Computed values

Y2ScAlO6 in R-3
functional: HSE
calculated band gap: 6.1 eV

In2SiS5 in P1
functional: r²SCAN
calculated band gap: 2.3 eV

GaAl2N2P in P3m1, (11-20) surface, 10.0 Å film
functional: r²SCAN
calculated band gap: 0.6 eV

InGa6P2N2Sb3 in Cm
functional: GGA-PBEsol
calculated band gap: 0.0 eV